Within TPSS, LiKTe in P4/nmm is found to have an electron effective mass m* of 0.25 m₀.
In2SeS in R3m was studied in GAM (remark: doubtful: it relaxed to a cell whose proportions differ from the given one's by over 8%), where its electron effective mass m* equals 0.13 m₀.
Within SOGGA11, AlCaPO in P6_3mc is found to have an electron effective mass m* of 0.34 m₀.
Zn2RbCsI6 in Cm was studied in PBEsol (remark: doubtful: it relaxed to a cell whose proportions differ from the given one's by over 8%), where its electron effective mass m* equals 0.31 m₀.